Calculated properties

| compound | space group | case | theory | remark | result |
|---|---|---|---|---|---|
| Sr6SeS5 | C2/m, monoclinic | H_i | DD-RSH-CAM | - | transition level above valence band (+1/-1) 2.66 eV; transition level below conduction band (+1/-1) 1.49 eV |
| Sr4RhTaO8 | Cmmm | Rh vacancy | r2SCAN with HSE06 band edges | further charges may be stable | transition level above valence band (-2/-3) 1.07 eV; transition level below conduction band (-2/-3) 2.43 eV |